{"formula": "gaseous SiI4", "case": "name: silicon tetraiodide", "xc": "binary-encounter-Bethe (BEB) theory on Hartree-Fock orbitals with an ωB97M-V threshold", "remark": "this method missed its lab check", "σ_max (total electron-impact ionization) [Å²]": 23.4}
{"formula": "gaseous GeMeI3", "case": "name: triiodo(methyl)germane", "xc": "binary-encounter-Bethe (BEB) theory on Hartree-Fock orbitals with an ωB97M-V threshold", "remark": "this method missed its lab check", "σ_max (total electron-impact ionization) [Å²]": 21.2}